First-principles data

Task: estimate the optB88-vdW result for the point defect Re_Co in TaCo2 (Fd-3m) (1/16 substitution) (remark: doubtful).
Answer: total spin magnetic moment of the cell 2.416 μB